Simulation summary

| formula | symmetry | case | theory | remark | result |
|---|---|---|---|---|---|
| Mo(acac)3* → Mo(acac)2* + acac* on CO-modified Mo(110) (CO coverage 8.0 nm⁻²) | - | 1.75 nm² cell, acac: acetylacetonate | rev-vdW-DF2 | this method missed its lab check on clean surfaces' barriers; a lower path may have been missed; any barrier to entering the layer is left out | TS energy vs. gas-phase reactant -2.72 eV |
| bixbyite In2O3 | - | N-for-O substitution adjacent to a Sn-for-In substitution, in its lowest form at each charge | HSE06 | not checked against measurements | V_rel (q = 0) -0.3 Å³; biaxial strain coefficient of the defect formation energy ((001) plane, tensile positive), lowest value over all orientations, charge state 0 1 meV/%; maximum dE_f/dε over defect orientations for biaxial tensile strain in the (001) plane, charge state 0 5 meV/%; strain sensitivity of the defect formation energy under [110] uniaxial tensile stress, signed minimum over orientations (q = 0) -7 meV/%; strain derivative of the defect formation energy for uniaxial stress along [110] (tensile strain positive), charge state 0, maximum over defect orientations 7 meV/% |
| HfSSe (Se-Hf-S from the bottom) on HfS2 bilayer in AbC BcA stacking | - | sites lettered from the bottom, anions in capitals, strained to a common lattice | LDA | not checked against measurements | stacking energy relative to AbC AbC 38.65 meV per unit cell; vdW gap d_vdW (atomic plane to atomic plane) 3.032 Å; electrostatic potential offset between vacuum plateaus (top minus bottom) 67.5 mV; ω_shear (rigid layers) 8.4 1/cm; LB mode frequency (rigid-layer approximation) 29.9 1/cm |
| the aqueous cleavage of the Si-N bond of Si(NH2)2(OH)-NHSiH3 (a cluster model of silicon nitride) by HF | - | no further explicit waters, etchant at 1 mol/L, associative path | DLPNO-CCSD(T)/CBS//B3LYP-D4 plus ωB97M-V/SMD solvation | this method missed its lab check | G(product complex) − G(separated reactants) at 25 °C -61.3 kJ mol⁻¹ |
| monoclinic HfO2 | P21/c | N on O's site next to a vacancy of O, on the O site with 4 Hf neighbours at a mean 2.20 Å and the O site with 3 Hf neighbours at a mean 2.08 Å, net spin 0 μB at charge +1 and 1 μB at charge 0 | HSE06 | - | configuration-coordinate difference ΔQ between the q = +1 and q = 0 equilibrium geometries 3.46 amu^½ Å; largest atom displacement on changing charge state, +1/0 0.17 Å |
| otherwise H-passivated Si(110) surface | - | reaction C2H4(g) → C2H4* (addition to dangling bonds; one C atom bonds to each site) at two top atoms that face each other across a trough (bare Si and bare Si), 1.25 nm² cell | HSE06-D3(BJ)//r²SCAN+rVV10 | not checked against measurements; one of the step's bonds has already formed | precursor-state adsorption energy before reaction (negative = bound) -0.74 eV |
| SiO2 (amorphous, densified) | - | reaction Si-O + NH3 → Si-NH2 + H-O of one molecule with one Si-O bond, at one 1.64 Å bond picked for a low transition state, with the attacked Si bonded to 4 O, and the leaving O to 2 Si at an angle of 122° to the bond | rev-vdW-DF2 on r²SCAN+rVV10 geometries | barely checked against measurements; the glass is a bond-switching model; probably about 0.2 eV too low, to judge by coupled cluster on molecules | barrier height ΔE‡ relative to the infinitely separated molecule and glass 0.47 eV; barrier height from the molecule's lowest-energy configuration adjacent to the bond 0.80 eV |
| wurtzite GaN | - | Cd-for-Ga substitution adjacent to a Zn-for-Ga substitution, charge -1, spin 1/2, about C1 symmetry, nucleus: Zn with 4 N at 2.00 to 2.02 Å, part of the defect, 2.01 Å from the atom with the most spin | PBEsol on HSE06 geometries | the isotropic part lacks core polarization | isotropic part of the zinc-67 hyperfine coupling -17.1 MHz; b(⁶⁷Zn) (hyperfine convention A∥ = a + 2b) -5.19 MHz |
| ferroelectric LiTaO3 | R3c | interstitial Ag | r²SCAN with HSE06 band edges | a lower state may be missing; less sure for a partly filled d or f shell; an unsure finite-size correction; the carriers may be the host's own; a charge may not be stable; the host's gap is unsure; the guest may have taken a host atom's site | transition level (5+/4+) above Ev 0.92 eV; transition level (5+/4+) below Ec 4.52 eV |
| Ti2N | P42/mnm, #136 | interstitial B diffusion, in the slowest direction, within the (001) plane | r²SCAN+rVV10 + harmonic transition-state theory on rescaled r²SCAN geometries and vibrations | not checked against measurements; one saddle of the network is mostly a move of host atoms, with an assumed prefactor | log10 of the diffusion coefficient in m²/s at 100 °C -44.3; log10 of the diffusion coefficient in m²/s at 400 °C -27.9; log10 of the diffusion coefficient in m²/s at 800 °C -20.3; Arrhenius activation energy Ea of diffusion at 400 °C 2.72 eV; log₁₀[D₀/(m² s⁻¹)] at 400 °C -7.5 |
| luzonite Ga0.75Al0.25As | - | Mo interstitial, an ordered alloy | DD-RSH-CAM | a lower state may be missing; this method missed its lab check | highest stable charge state 2 e; lowest stable defect charge state 0.00 e |
| amorphous Ga-Zn oxide (Ga:Zn = 1:5) | - | O atom (bonded to 1 Ga and 3 Zn at 1.87 to 2.28 Å), defect-free, quenched sample 6 | LAK on r²SCAN geometries | such values missed their lab check; a learned potential made the glass | oxygen-17 quadrupolar coupling C_Q 3.09 MHz |
| Ru(0001) with no preadsorbed species | - | band of the C-C stretch of CH3 bonded to C (mixed with the symmetric N-C stretch of CH bonded to two C and N; Ru-N stretch of N bonded to two C and Ru; the 4th highest in wavenumber of 4 such; one mode per cell) at the reacting site after the step SiH3(NiPr2) → SiH3* + NiPr2*, 1.0 nm² cell | rev-vdW-DF2 | not checked against measurements; the product may have lower forms | IR intensity per cell from the dynamic dipole normal to the surface 4.3 km/mol |
| individual Ir atom on the (100) surface of Au | - | - | transition-state theory on r²SCAN+rVV10 | this method missed its lab check on barriers; the adatom is metastable, as it's lower once it enters or rearranges the surface; functionals disagree on its spin | adatom hop rate per path along the easy diffusion direction at 25 °C 3.2e-12 s⁻¹; adatom hop rate per path along the easy diffusion direction at 100 °C 2.2e-07 s⁻¹; adatom hop rate per path along the easy diffusion direction at 250 °C 0.070 s⁻¹; adatom hop rate per path along the easy diffusion direction at 400 °C 79 s⁻¹ |
| dissociation step *CH2C → *CH2 + *C on the (0001) facet of Ti5Si3 terminated by both Si and Ti | - | - | rev-vdW-DF2 | not checked against measurements; the program warned about an electronic state; an adsorbed atom has sunk below the surface | reaction energy with each species adsorbed separately -2.53 eV |
| amorphous In-Ga-Zn-O (In:Ga:Zn = 4:1:1) | - | In atom (with a share of the trapped electrons; neighbours O at 2.17, 2.20, 2.23 and 2.37 Å; nearest metal In at 2.81 Å; 2.63 Å from the defect) at interstitial H (charge -1; as a hydroxyl; nearest metals In at 2.6 Å, In at 2.6 Å, In at 2.7 Å, Ga at 3.1 Å and In at 3.1 Å) | r²SCAN ΔSCF | not checked against measurements; a learned potential made the glass; metals trap two of the electrons, and in HSE06 such forms are almost never as stable as charge +1; includes a lasting rearrangement of the glass; without the cell's charged background, about 0.2 eV higher per unit of positive charge | In 3d core-level shift (CLS) from the mean In binding energy in the pristine film 0.43 eV |
| reaction Rh(CH2CHCHCH2)(Cp)* + O* → Rh(CH2CHCHCH2)* + cyclo[CH(O)CHCHCHCH]* on Rh(211) precovered with 7.9 O per nm² | - | 1.78 nm² cell | rev-vdW-DF2 | this method missed its lab check on clean surfaces' barriers; the layer rearranges into a higher form than its reference, and a lower one may exist; the surface itself rearranges; only an estimate, as no saddle converged | activation energy Ea (reference: reactants adsorbed separately) 4.18 eV |
| A-type La2O3 | - | Y-for-La substitution, charge -1, spin 1/2, about Cs symmetry, nucleus: La with 7 O at 2.35 to 2.83 Å, 3.83 Å from the atom with the most spin, mean of 2 alike | r²SCAN on HSE06 geometries | hardly checked against measurements for such a metal; the defect's images may have set the spin's place; the orbital term is left out, and may be large; the isotropic part lacks core polarization | A_iso(¹³⁹La) -6.32 MHz; ¹³⁹La dipolar hyperfine term A_dip (A∥ = A_iso + 2A_dip) 3.74 MHz |
| bare β-Si3N4(0001) | - | reaction Ti(NMe2)3* → Ti(NMe2)2* + NMe2* (further dissociation; following Ti(NMe2)4 → Ti(NMe2)3* + NMe2*; the grafted Ti is bonded to three N of the surface), 1.50 nm² cell | r²SCAN+rVV10 | the saddle may be that of another motion | saddle-point distance R(Ti···N) of the bond broken in the reaction 2.94 Å |
| monoclinic HfO2 of space group P21/c doped with Gd (12.5% of cation sites) and Si (6.25% of cation sites), compensated by vacancies on 3.12% of O sites | - | stress-free, one quasi-random Hf26Gd4Si2O62 cell | LDA | not checked against measurements; the polar phase is strongly distorted | energy relative to the polar orthorhombic Pca2_1 phase -10.0 meV per formula unit |
| zinc-blende GaAs | - | Mn-for-Ga substitution, charge 0, spin 2, about C3v symmetry, nucleus: Mn with 4 As at 2.50 to 2.52 Å, part of the defect and with the most spin | HSE06 | not checked against measurements | CQ(⁵⁵Mn) 21.9 MHz; nuclear quadrupole coupling asymmetry η 0.00 |
| adsorbed SiH2I2 on tetragonal MoSi2(112) (Si termination, 6.5 Br/nm² preadsorbed) | - | 1.24 nm² cell | rev-vdW-DF2 | the surface itself rearranges; the layer has a lower arrangement that the search missed | I–Si bond distance in the adsorbate 2.46 Å; longest intra-adsorbate Si-H bond length 1.49 Å |
| ordered In0.25Al0.75As | P-43m, #215 | vanadium-for-In substitution, an ordered alloy, in the growth that favours it most, with chemical potentials relative to the elements of -1.33 eV for V and -0.78 eV for In | r²SCAN with HSE06 band edges | not checked against measurements | defect formation energy at the valence band maximum (q = 0) 1.25 eV; defect formation energy at the valence band maximum (q = -1) 2.95 eV; defect formation energy at the valence band maximum (q = -2) 5.58 eV; midgap formation energy 1.25 eV |
| gas-phase formation of ScClF2 and HCl from ScCl2F and HF by protonolysis | - | - | collision theory for hard spheres 5 Å across | not checked against measurements; no saddle was found, and the real rate may be far lower | log10 k∞ at 100 °C (upper limit, k∞ in cm³ molecule⁻¹ s⁻¹) -9.3; log10 k∞ at 200 °C (upper limit, k∞ in cm³ molecule⁻¹ s⁻¹) -9.2; log10 k∞ at 300 °C (upper limit, k∞ in cm³ molecule⁻¹ s⁻¹) -9.2; log10 k∞ at 400 °C (upper limit, k∞ in cm³ molecule⁻¹ s⁻¹) -9.2 |